Calculated properties

alpha-SnO (P4/nmm), Pt substituting for Sn, 1 in 16 / r²SCAN+rVV10 / DOS within ~0.4 eV of E$_{F}$: 0.026 states/eV per atom
fluorite-type nickel disilicide, copper-on-silicon substitution, 1-in-32 replacement / r²SCAN (remark: doubtful) / DOS within ~0.4 eV of E$_{F}$: 0.254 states/eV per atom
SrNi$_{4}$In$_{2}$ (No. 140) / PBEsol / DOS within ~0.4 eV of E$_{F}$: 0.899 states/eV per atom / VRH shear modulus G: 30.25 GPa / polycrystalline Young's modulus (Hill): 81.30 GPa / C$_{11}$: 128.6 GPa / C$_{12}$: 53.54 GPa / C$_{13}$: 66.36 GPa
Hf$_{2}$RhNiCu$_{2}$Al$_{2}$ (No. 115) / TM / DOS within ~0.4 eV of E$_{F}$: 0.514 states/eV per atom
Zr$_{4}$Cr$_{2}$Ti$_{5}$Mn (No. 38) / PBEsol / DOS within ~0.4 eV of E$_{F}$: 1.420 states/eV per atom / VRH shear modulus G: 17.25 GPa / polycrystalline Young's modulus (Hill): 49.54 GPa / maximum zone-centre phonon frequency ω$_{max}$ of the modelled cell: 301.2 cm⁻¹ / ΔH$_{mix}$ relative to Zr$_{2}$CrMn$_{3}$ (P63/mmc) and Zr$_{2}$CrTi$_{3}$ (P63/mmc): -2.703 meV/atom / ν (Hill average): 0.436
LuTi$_{15}$Co$_{16}$ (No. 225) / r²SCAN / DOS within ~0.4 eV of E$_{F}$: 0.595 states/eV per atom / spin polarization near the Fermi level: 60.44 % / max. atomic spin moment m$_{s}$: 1.414 μ_B
Cu5Co2PtNi6 (Cm) / r²SCAN / DOS within ~0.4 eV of E$_{F}$: 0.899 states/eV per atom / spin polarization near the Fermi level: -63.63 % / max. atomic spin moment m$_{s}$: 2.005 μ_B
Ba$_{2}$CuO$_{3}$ (No. 71) / LDA / DOS within ~0.4 eV of E$_{F}$: 0.129 states/eV per atom
neptunium diboride (No. 191), neutral vacant boron site, 24 atoms per supercell / r²SCAN / DOS within ~0.4 eV of E$_{F}$: 0.738 states/eV per atom / total spin moment m$_{s}$ of the cell: 0.000 μ_B / max. atomic spin moment m$_{s}$: 3.093 μ_B
V$_{2}$RhC (No. 194) / PBEsol / DOS within ~0.4 eV of E$_{F}$: 0.750 states/eV per atom
Ag$_{5}$ZnSb (No. 123) / PBEsol / DOS within ~0.4 eV of E$_{F}$: 0.339 states/eV per atom
Ca$_{2}$Pt$_{3}$PdAl$_{4}$ (No. 115) / HSE06 / DOS within ~0.4 eV of E$_{F}$: 0.391 states/eV per atom
copper germanium sulfide (No. 44) / r²SCAN+SOC / DOS within ~0.4 eV of E$_{F}$: 0.110 states/eV per atom
MnYMg14 (P-6m2) / optB88-vdW / DOS within ~0.4 eV of E$_{F}$: 0.575 states/eV per atom / spin polarization near the Fermi level: -18.92 % / max. atomic spin moment m$_{s}$: 3.711 μ_B
Bi$_{3}$Se$_{4}$ (No. 166), phosphorus-on-selenium substitution (6-fold site), 1-in-16 replacement / r²SCAN+D3(BJ) / DOS within ~0.4 eV of E$_{F}$: 0.323 states/eV per atom
gersdorffite (nickel sulfarsenide) (No. 198), neutral nickel on the arsenic site, 24 atoms per supercell / rVV10 / DOS within ~0.4 eV of E$_{F}$: 0.586 states/eV per atom / spin polarization near the Fermi level: -8.03 % / total spin moment m$_{s}$ of the cell: 1.476 μ_B / max. atomic spin moment m$_{s}$: 0.754 μ_B